DFT results

compound  symmetry  case  theory  remark  result
bare Ta(110)  -  surface Ta atom (bonded to H and 10 Ta; level with the adsorbate-free surface's top heavy atom; one of 2 alike) beside the adsorbed product of the step OMe* → H2C=O* + H* (earlier: OMe is adsorbed alone), coverage 0.81 per nm²  r2SCAN on r2SCAN+rVV10 geometries  the product may have lower forms  ground-state q_Bader(Ta) 0.08 e; net Bader charge of the core-ionized tantalum atom, core-hole charge included -0.62 e
reactant complex of the gas-phase ligand exchange Ti(CH3)2CpCl + Al(CH3)3 → Ti(CH3)3Cp + Al(CH3)2Cl  -  singlet  r2SCAN-D4//ωB97X-D3(BJ)  not checked against measurements  ΔH(298 K) relative to separated reactants -39.4 kJ mol⁻¹
CH2 adsorbate on the Si termination of Mo3Si(110) with an existing CH3 adlayer (7.4 CH3 nm⁻²)  -  1.35 nm² cell  rev-vdW-DF2  this method missed its lab check on clean surfaces; the layer rearranges into a lower form than its reference  formation energy referenced to gas-phase CH4 and H2 1.52 eV; change in adsorbate binding energy from the clean surface (positive = weakened, negative = strengthened) 0.63 eV
Ge(100)-2×1 with the dangling bond of every dimer atom saturated by one H  -  etch step (*Ge)2(*GeH)GeF + HCl(g) → (*Ge)2GeClF + *GeH2 (HCl breaking the Ge-Ge dimer bond), 1.28 nm² cell  transition-state theory on r2SCAN+rVV10  this method missed its lab check on barriers  log10 of the rate constant in s⁻¹ for reaction from the adsorbed state at 25 °C -10.7; log10 of the rate constant in s⁻¹ for reaction from the adsorbed state at 250 °C -0.6; log10 of the rate constant in s⁻¹ for reaction from the adsorbed state at 600 °C 4.8
2H-MoS2 (space group P63/mmc) with Re replacing 3.12% of the Mo atoms (5.8×10²⁰ cm⁻³)  -  bulk layered crystal, periodic array of neutral dopants, at the undoped r2SCAN+rVV10 lattice, no spin-orbit coupling  r2SCAN on r2SCAN+rVV10 geometries  the same calculation in HSE06 missed its lab check  calculated ΔEg (undoped host, same electron density, jellium background) -0.003 eV
Si vacancy near the 4H-SiC/nitrided SiO2 interface, polar faces  -  1.3 Å into the 4H-SiC from interface 2, the C face, (000-1), of 4H-SiC against nitrided SiO2, at a site bonded to 2 C + 2 N  r2SCAN  one site in one model; shallow levels aren't counted; the defect moves or rebonds away from this site; includes a wider rearrangement of the stack  lowest-formation-energy charge state with the Fermi level at the valence band edge of 4H-SiC 2 e; stable charge state for EF at the 4H-SiC conduction band minimum -2 e
AlN  -  C_N–Y_Al center, charge 0, spin 1/2, about C3v symmetry, nucleus: Al with 4 N at 1.90 to 1.92 Å, 2.73 Å from the atom with the most spin  HSE06  -  quadrupole coupling constant CQ(²⁷Al) 2.96 MHz; asymmetry parameter of the electric-field-gradient (EFG) tensor 0.00; integrated spin magnetization in the atom's Voronoi volume 0.006 electrons; l = 0 projected spin population in the atom's PAW sphere -0.001 electrons; PAW-sphere p spin population of the atom -0.003 electrons; d-projected spin magnetization within the atom's PAW sphere 0.002 electrons
an NbOI2-type monolayer of TiOF2  -  in a form with no polar shift, on the polar form's lattice  LDA  not checked against measurements; the polar form is unstable  energy relative to the polar phase 119.32 meV per 8-atom cell
the second transition state in the aqueous cleavage of the Si-N bond of Si(OH)3-NHSi(OH)3 (a cluster model of silicon nitride) by two HF  -  3 further explicit waters, etchant at 1 mol/L, its parts already together, associative path; at this point: Si-N breaks  ωB97M-V/SMD//B3LYP-D4  -  Si-N WBO (bond to leaving group) 0.24; IAO atomic charge at the Si centre 1.93 e; IAO partial charge of the leaving nitrogen atom -1.00 e
perovskite-phase SrTiO3 with Ca occupying 4 of the Sr sites in 8 formula units  -  one quasi-random cell, (111) film clamped to the lattice of SrRuO3, space group P1, pseudocubic axes a ≤ b ≤ c  PBEsol  not checked against measurements  unit-cell dimension a 3.861 Å; unit-cell edge length b 3.871 Å; lattice constant c 3.908 Å; formula-unit volume 58.40 Å3
CH2CH* → CH2C* + H* on Hf/N-terminated HfN(100)  -  -  harmonic transition-state theory on RPBE//rev-vdW-DF2  -  decadic logarithm of the forward rate coefficient in s⁻¹ at 200 °C -1.6; decadic logarithm of the forward rate coefficient in s⁻¹ at 300 °C 0.8; decadic logarithm of the forward rate coefficient in s⁻¹ at 400 °C 2.5; log10 of the reverse reaction rate per site in s⁻¹ at unit coverages and 300 °C 5.0
PH2⁺ + NiPr2 + 2e⁻ channel in electron ionization of gas-phase PH2(NiPr2)  -  -  PBE0-D3(BJ)//ωB97X-D3(BJ)  not checked against measurements  thermodynamic threshold (T = 0 K) 12.61 eV
Al2O3  No. 167  cleavage along the (10-14) plane, corundum-type structure, a cut that shares one atomic plane's atoms between the two sides, with O outermost on both sides  r2SCAN  this cut was chosen for its relaxed work, and a flat one may break fewer bonds  energy per unit area to pull the two half-crystals rigidly apart by 1.05 Å 3.934 J/m²; energy per unit area to pull the two half-crystals rigidly apart by 1.4 Å 4.919 J/m²; energy per unit area to pull the two half-crystals rigidly apart by 1.9 Å 5.827 J/m²; energy per unit area to pull the two half-crystals rigidly apart by 2.6 Å 6.466 J/m²; energy per unit area to pull the two half-crystals rigidly apart by 3.6 Å 6.772 J/m²; unrelaxed cleavage energy at full separation 6.863 J/m²
GaN  -  Li_Ga–Li_i center, charge +1, spin 1, about Cs symmetry, nucleus: N with 4 Ga at 1.93 to 1.95 Å, 2.98 Å from the atom with the most spin, mean of 2 alike  r2SCAN on HSE06 geometries  in a test radical the isotropic part was over 25% off the all-electron value  ¹⁴N Fermi contact hyperfine constant 2.34 MHz; ¹⁴N anisotropic hyperfine constant b (A∥ = a + 2b) 1.68 MHz
IrO2  P42/mnm  S trapped at a vacancy of Ir, S next to 3 O, including the vacancy's formation, S taken from S2 gas, removed Ir referred to the pure element  RPBE on rescaled r2SCAN geometries  not checked against measurements  heat of solution without zero-point correction 2.09 eV; E_sol incl. r2SCAN ZPE 2.15 eV
complex of a regular Si–Si bond and added N close to the Si(001)–SiO2 interface (structural model 3)  -  1.6 Å into the Si from interface 1  r2SCAN  one site in one model; shallow levels aren't counted; the defect moves or rebonds away from this site; its rebonding leaves an atom further out short of a bond  equilibrium trap charge state with EF at Ev of Si 1 e; q at EF = E_CBM of Si -1 e